Computed values

LAK ΔSCF on r²SCAN geometries run on indium gallium oxide (amorphous, 2 In per 1 Ga), O atom (neighbours In at 2.16 Å (which has 5 O), In at 2.17 Å (5 O), In at 2.21 Å (5 O), In at 2.31 Å (6 O); 2.88 Å from the defect) at an O vacancy holding two H (charge 0; as two H on metals; the missing O was bonded to 4 In; nearest metals In at 2.2 Å, In at 2.2 Å, In at 2.3 Å, In at 2.4 Å and Ga at 3.7 Å) (remark: not checked against measurements; a learned potential made the glass) finished: O 1s core-level shift (CLS) from the mean O binding energy in the pristine film = 0.40 eV
collision-limit rate theory on ωB97M-V//ωB97X-D3(BJ) run on gas-phase abstraction Si(CH3)3(N(CH3)2) + Br → Si(CH2)(CH3)2(N(CH3)2) + HBr (remark: no saddle was found, and the real rate may be far lower) finished: upper bound on log10(reaction probability per collision) at 100 °C (high-pressure limit) = -7.6, upper bound on log10(reaction probability per collision) at 200 °C (high-pressure limit) = -5.6, upper bound on log10(reaction probability per collision) at 300 °C (high-pressure limit) = -4.3, upper bound on log10(reaction probability per collision) at 400 °C (high-pressure limit) = -3.4
harmonic transition-state theory on r²SCAN+rVV10//rev-vdW-DF2 run on the reaction Al(CH3)(Cp)* → Al(Cp)* + CH3* on Al/Ir-terminated IrAl(110) (remark: the same calculation in rev-vdW-DF2 missed its lab check on barriers; an adsorbate's ring lies on the surface, and has nearly left its metal) finished: log10 of the forward rate coefficient in s⁻¹ at 200 °C = -5.4, log10 of the forward rate coefficient in s⁻¹ at 300 °C = -2.3, log10 of the forward rate coefficient in s⁻¹ at 400 °C = 0.0
rev-vdW-DF2 run on CH3N(CH3)CH2CH2NCH3/Ni2Al3(10-11) (Al-terminated) (remark: this method missed its lab check) finished: E_f [CH4(g)/NH3(g)/H2(g) reference] = 2.74 eV